First-principles data

Within PBEsol on HSE06 geometries, the titanium–lithium complex (Ti_Hf–Li_i) in monoclinic HfO2 in P21/c (charge -1, spin 1, about C1 symmetry, nucleus: O with 3 Hf at 2.09 to 2.18 Å and 1 Ti at 2.19 Å, 2.19 Å from the atom with the most spin) (remark: the sign means little, as η is near 1) is found to have a ¹⁷O quadrupolar coupling constant C_Q of -0.77 MHz. The lanthanum–yttrium complex (La_Al–Y_Al) in α-Al2O3 in R-3c (charge +1, spin 1/2, about C1 symmetry, nucleus: O with 3 Al at 1.87 to 1.97 Å, 1 O at 2.12 Å and 1 Y at 2.51 Å, with the most spin) was studied in r2SCAN on HSE06 geometries, where its ¹⁷O quadrupolar coupling constant C_Q equals -6.00 MHz and its Voronoi spin population of the atom equals 0.419 electrons.